Simulation summary

intermetallic CaIrGaSn in Cmc2₁, No. 36 was studied in DFT-PBEsol, where its density of states within about 0.4 eV of the Fermi level equals 0.452 states/eV per atom.

The (010) facet of barium scandium gold selenide (BaScAuSe₃) in P2₁/m, No. 11 (6.1 Å film) was studied in DFT-PBEsol, where its surface energy equals 0.65 J/m2.

ordered Sn₀.₅Si₀.₅ in P6₃/mmc, No. 194 was studied in DFT-r2SCAN, where its volume equals 27.1 Å³/atom.

Within WC, the (110) surface of Zr3AlN in Cmcm (12.8 Å film) is found to have a work function of 2.74 eV.